First-principles data

DFT (r2SCAN) predicts that vacancy-compensated Ge-doped Zn₀.₆₇Mg₀.₃₃O in the layered hexagonal phase, kept flat, with 4.17% Ge and 4.17% vacancies per cation site (stress-free, one quasi-random Zn28Mg16Ge2O48 cell) (remark: not checked against measurements) has an a-axis lattice parameter of 3.444 Å and a c-axis lattice constant of 4.328 Å.
DFT (PBEsol) predicts that vacancy-compensated Zr-doped Al₀.₇₅Sc₀.₂₅N in the layered hexagonal phase, kept flat, with 6.25% Zr and 2.08% vacancies per cation site (clamped to the wurtzite phase's (0001) plane at +3% biaxial strain, one quasi-random Al32Sc12Zr3N48 cell) (remark: not checked against measurements) has an a-axis lattice parameter of 3.382 Å and a c-axis lattice constant of 4.349 Å.